First-principles data

When LuTi2O5Cl (Cm) (window: 120 400) is calculated with r²SCAN, the wavenumber of the most intense Raman band in the 120–400 cm⁻¹ region is 147 cm^-1, the Raman scattering efficiency of the strongest peak in the 120–400 cm⁻¹ range is 1147.1 10⁻⁹ per cm and steradian, the Raman efficiency summed over all non-longitudinal modes between 120 and 400 cm⁻¹ is 2308.9 10⁻⁹ per cm and steradian, the contribution of the strongest Raman mode between 120 and 400 cm⁻¹ to the total peak area above 50 cm⁻¹ (without longitudinal optical modes) is 35 % and the highest Γ-point phonon frequency without LO–TO splitting is 736 cm^-1.
We ran r2SCAN+rVV10 on SrGa2Br5Cl (P2_12_12_1) (window: 120 400) and found that its wavenumber of the most intense Raman band in the 120–400 cm⁻¹ region is 180 cm^-1, its Raman scattering efficiency of the strongest peak in the 120–400 cm⁻¹ range is 433.6 10⁻⁹ per cm and steradian, its Raman efficiency summed over all non-longitudinal modes between 120 and 400 cm⁻¹ is 811.1 10⁻⁹ per cm and steradian, its integrated intensity of the strongest Raman peak between 120 and 400 cm⁻¹ relative to the whole spectrum is 35 % and its highest Γ-point phonon frequency without LO–TO splitting is 343 cm^-1.
When Cs4(N3)3Br (Im-3) (window: 120 400) is calculated with PBEsol, the wavenumber of the most intense Raman band in the 120–400 cm⁻¹ region is 122 cm^-1, the Raman scattering efficiency of the strongest peak in the 120–400 cm⁻¹ range is 1349.6 10⁻⁹ per cm and steradian, the Raman efficiency summed over all non-longitudinal modes between 120 and 400 cm⁻¹ is 1408.8 10⁻⁹ per cm and steradian, the integrated intensity of the strongest Raman peak between 120 and 400 cm⁻¹ relative to the whole spectrum is 91 % and the highest Γ-point phonon frequency without LO–TO splitting is 2085 cm^-1.
We ran PBEsol on BaPo(BO3)2 (R-3) (window: 120 400) and found that its wavenumber of the most intense Raman band in the 120–400 cm⁻¹ region is 382 cm^-1, its Raman scattering efficiency of the strongest peak in the 120–400 cm⁻¹ range is 331.3 10⁻⁹ per cm and steradian, its Raman efficiency summed over all non-longitudinal modes between 120 and 400 cm⁻¹ is 470.2 10⁻⁹ per cm and steradian, its integrated intensity of the strongest Raman peak between 120 and 400 cm⁻¹ relative to the whole spectrum is 48 % and its highest Γ-point phonon frequency without LO–TO splitting is 1212 cm^-1.
When Sr2SiS3F2 (Pnma) (window: 120 400) is calculated with r²SCAN, the wavenumber of the most intense Raman band in the 120–400 cm⁻¹ region is 362 cm^-1, the Raman scattering efficiency of the strongest peak in the 120–400 cm⁻¹ range is 184.4 10⁻⁹ per cm and steradian, the Raman efficiency summed over all non-longitudinal modes between 120 and 400 cm⁻¹ is 451.4 10⁻⁹ per cm and steradian, the integrated intensity of the strongest Raman peak between 120 and 400 cm⁻¹ relative to the whole spectrum is 35 % and the highest Γ-point phonon frequency without LO–TO splitting is 639 cm^-1.
We ran r2SCAN+D4 on BiCl3 (P-3) (window: 120 400) and found that its wavenumber of the most intense Raman band in the 120–400 cm⁻¹ region is 253 cm^-1, its Raman scattering efficiency of the strongest peak in the 120–400 cm⁻¹ range is 1975.8 10⁻⁹ per cm and steradian, its Raman efficiency summed over all non-longitudinal modes between 120 and 400 cm⁻¹ is 2915.9 10⁻⁹ per cm and steradian, its integrated intensity of the strongest Raman peak between 120 and 400 cm⁻¹ relative to the whole spectrum is 47 % and its highest Γ-point phonon frequency without LO–TO splitting is 282 cm^-1.
When Cs5(N3)Cl4 (P4/mmm) is calculated with r2SCAN+rVV10 (remark: with a line 84% as strong at 165 cm⁻¹), the wavenumber of the most intense Raman band in the 120–400 cm⁻¹ region is 158 cm^-1.
We ran r²SCAN on HgSnF6 (R-3) (remark: with a line 81% as strong at 247 cm⁻¹) and found that its wavenumber of the most intense Raman band in the 120–400 cm⁻¹ region is 189 cm^-1.
When LiNbTeO5 (P2_1) (window: 120 400) is calculated with r²SCAN, the wavenumber of the most intense Raman band in the 120–400 cm⁻¹ region is 243 cm^-1, the Raman scattering efficiency of the strongest peak in the 120–400 cm⁻¹ range is 215.9 10⁻⁹ per cm and steradian, the Raman efficiency summed over all non-longitudinal modes between 120 and 400 cm⁻¹ is 1544.7 10⁻⁹ per cm and steradian, the integrated intensity of the strongest Raman peak between 120 and 400 cm⁻¹ relative to the whole spectrum is 6 % and the highest Γ-point phonon frequency without LO–TO splitting is 890 cm^-1.
We ran r²SCAN on brenkite (Ca2(CO3)F2) (window: 120 400) and found that its wavenumber of the most intense Raman band in the 120–400 cm⁻¹ region is 125 cm^-1, its Raman scattering efficiency of the strongest peak in the 120–400 cm⁻¹ range is 14.8 10⁻⁹ per cm and steradian, its Raman efficiency summed over all non-longitudinal modes between 120 and 400 cm⁻¹ is 84.1 10⁻⁹ per cm and steradian, its integrated intensity of the strongest Raman peak between 120 and 400 cm⁻¹ relative to the whole spectrum is 13 % and its highest Γ-point phonon frequency without LO–TO splitting is 1533 cm^-1.
We ran PBEsol on Na5TiNb3O12 (P3) (window: 120 400) (remark: with a line 93% as strong at 125 cm⁻¹) and found that its wavenumber of the most intense Raman band in the 120–400 cm⁻¹ region is 227 cm^-1.
When KPb2Cl5 (P2_1/c) (window: 120 400) is calculated with r2SCAN+rVV10, the wavenumber of the most intense Raman band in the 120–400 cm⁻¹ region is 201 cm^-1, the Raman scattering efficiency of the strongest peak in the 120–400 cm⁻¹ range is 84.9 10⁻⁹ per cm and steradian, the Raman efficiency summed over all non-longitudinal modes between 120 and 400 cm⁻¹ is 482.8 10⁻⁹ per cm and steradian, the integrated intensity of the strongest Raman peak between 120 and 400 cm⁻¹ relative to the whole spectrum is 11 % and the highest Γ-point phonon frequency without LO–TO splitting is 221 cm^-1.